compound  space group  system  method  result
Ba2ScFeO6  P4/mmm  P4/mmm order with 67% unlike pairs  DFT-r2SCAN  density ρ 5.985 g/cm3; mean nearest-neighbor separation 2.104 Å
Rh2In2Sn  P-3m1  -  rev-vdW-DF2  average volume per atom 19 Å3/atom